Calculated properties

crystal, symmetry, method, volumetric mass density [g/cm³], energy relative to competing phases [meV/atom]
cubic Lu3TiO6, "Ia-3, no. 206", r²SCAN+U, 8.44, 13